[r2SCAN with half a core hole] a-InGaZnO (In:Ga:Zn = 2:1:3), O atom (neighbours Ga at 1.85 Å (which has 4 O), Zn at 1.99 Å (4 O), Zn at 2.05 Å (4 O), Zn at 2.06 Å (4 O)), no defects, quench #3, broadening = 1 eV, energy calibrated to expt. ZnO peak (remark: not checked against measurements; a learned potential made the glass): O K-edge absorption cross section at the 1st of 3 peaks = 1.37 Mb, X-ray absorption cross-section σ at the 2nd of 3 O K-edge peaks = 1.48 Mb, O K-edge XAS peak height (absolute cross section, 3rd of 3 peaks) = 0.38 Mb